Formula	Symmetry	System	Method	Remark	Result
Pb1 Te2 (100)	I4/mcm	6.9 Å thick film	PET-MAD-S 1.6 (machine-learned potential)	-	surface energy γ 0.3 J m-2
Al3 Pd1 Sr1	I4mm	-	HSE06	-	theoretical band gap 0.0 eV
Nb9 Ta1 (110)	P4/mmm	9.2 Å thick film	HSE06	doubtful: it includes the strain energy of another functional's geometry	surface energy γ 2.3 J m-2
Al5 Ba3	P6$_3$/mmc	germanium substituting for aluminum (Ge$_{Al}$) (3-fold site), 1-in-20 replacement	WC	-	average DOS within approximately ±0.4 eV of the Fermi level 0.477 states/eV per atom
S1 Se2 Zn3	Cm	arsenic substituting for selenium (As$_{Se}$) (site 1 of 4), 1-in-12 replacement	r2SCAN+D3(BJ)-ATM	-	substitution energy 2.3 eV
O4 Ti1 V1 (110)	I4$_1$md	11.4 Å thick film	r2SCAN+D3(BJ)	-	net magnetic moment μ 0.2 μB per atom
ilmenite NiTiO3	R-3	Al substituting for Ti, 1 in 8	r2SCAN	not the ground state	substitution energy 2.5 eV
Ba2 O4 Ti1	P2$_1$/c	-	HSE06	-	theoretical max. energy gap near E$_F$ 5.760 eV; theoretical ε(lowest unoccupied) − ε(highest occupied) 5.760 eV
Al1 Sc3 Zn8	R3m	silicon substituting for aluminum (Si$_{Al}$), 1-in-4 replacement	r2SCAN	-	average DOS within approximately ±0.4 eV of the Fermi level 0.549 states/eV per atom
Ca1 Cu6 Pd6	C2/m	neutral copper-on-palladium antisite (Cu$_{Pd}$) (site 3 of 3), simulation box of 26 atoms	r2SCAN	-	average outward movement of the atoms coordinating the defect site -0.017 angstrom; largest displacement of a host atom 0.047 angstrom
Bi4 O11 Ta2	P-1	ruthenium substituting for tantalum (Ru$_{Ta}$) (site 2 of 2), 1-in-4 replacement	LDA	-	net spin magnetic moment per cell 3 μB; highest spin moment of any atom 1.692 μB
Al2 Fe3 Si3	P-1	tin substituting for aluminum (Sn$_{Al}$) (15-fold site), 1-in-8 replacement	GAM	-	net spin magnetic moment per cell 1.007 μB; highest spin moment of any atom 0.408 μB